Simulation summary

formula, case, method, remark, energy of mixing from Bi2Te2Se and Bi2Te2S as such sheets [meV/atom]
Bi6Te6SeS2, nanosheet, DFT (PBE), doubtful: the cell and its end members may not have kept one structure, 2.262